Calculated properties

According to HSE06, ZnO (F-43m) (+4.5% uniaxial strain along [001]) has a computed lowest direct bandgap of 2.150 eV. In experiments on unstrained ZnO (zinc blende, F-43m), the band gap is 3.27 eV.